{"formula": "CoCu6Al3", "sg": "P3m1", "case": "Li substituting for Cu (site 5 of 6), 16.7% Li", "xc": "PBEsol", "mean density of states in a window of roughly ±0.4 eV centred on EF [states/eV per atom]": 0.440, "spin polarization ratio near the Fermi energy [%]": -25.71, "net spin magnetisation per cell [μB]": 1.074, "largest local spin magnetic moment μ_spin [μB]": 1.067}
{"formula": "praseodymium oxysulfide", "sg": "#164", "xc": "LDA+U", "mean density of states in a window of roughly ±0.2 eV centred on EF [states/eV per atom]": 1.675, "spin polarization ratio near the Fermi energy [%]": 100, "largest local spin magnetic moment μ_spin [μB]": 1.916}